First-principles data

a single W adatom on Mo(110) with W in a quarter of its top layer | r²SCAN+rVV10 (remark: the added element's arrangement is assumed) | distance to the nearest Mo atom (at the easiest hop's saddle): 2.35 Å | height above the clean surface's outermost atom (at the easiest hop's saddle): 1.84 Å | Bader charge (at the easiest hop's saddle): -0.19 e | magnitude of its Hirshfeld spin moment (at the easiest hop's saddle): 0.00 μB
lone silicon adatom on otherwise adsorbate-free β-Mo2N(001) | rev-vdW-DF2 | distance to the nearest Mo atom (at its lowest site): 2.53 Å | height above the clean surface's outermost atom (at its lowest site): 1.18 Å | Bader charge (at its lowest site): -0.30 e | magnitude of its Hirshfeld spin moment (at its lowest site): 0.00 μB